HSE06 hybrid DFT gives trigonal Cs2LiInF6 (P-3m1) (+2.25% shear strain between [11-20] and [0001]) a theoretical electronic band gap of 7.72 eV. r2SCAN+SOC predicts that rhombohedral CdZn4Se4Te (R3m) (+1.6% biaxial strain in the (11-20) plane) has an E_strain of 4.232 meV atom⁻¹ and a mean in-plane stress σ_∥ (positive = tensile) of 1.677 GPa. GGA-PBEsol gives tetragonal MgZn3O4 (P-4m2) a lowest optical phonon frequency at Γ (imaginary shown as negative) of 99.74 cm^-1, a direction-averaged lattice contribution to the thermal conductivity at 300 K of 31.60 W/(m·K), an in-plane (⊥ c) lattice thermal conductivity at 300 K of 34.39 W/(m·K), a phonon thermal conductivity along the c-axis at 300 K of 26.03 W/(m·K) and an orientation-averaged phonon thermal conductivity at 300 K for isotopically pure material of 34.06 W/(m·K). HSE06 hybrid DFT gives orthorhombic Mo2Ru2CoIrSi6 (Fmm2) (+3.6% shear strain between [010] and [001]) a N(E) within ~0.4 eV of E_F of 0.323 states/eV per atom, an E_strain of 2.362 meV atom⁻¹ and a τ_shear of 1.608 GPa. PET-MAD-S 1.6 (machine-learned potential) predicts that monoclinic Sc5Ru (C2/m) has a volume per atom of 22.1 Å³/atom. PET-OMat-S+D3(BJ) (machine-learned potential) gives rhombohedral CB4Cl6O (R3m) a lowest optical phonon frequency at Γ (imaginary shown as negative) of 10.49 cm^-1. CAM-B3LYP predicts that YGaN2 (P-4m2) has a theoretical electronic band gap of 4.60 eV. GGA-PBEsol predicts that trigonal MgCd2Zn3S6 (P3m1) (remark: without LO-TO splitting) has a highest phonon wavenumber at q = 0 (without LO–TO splitting) of 386 cm^-1.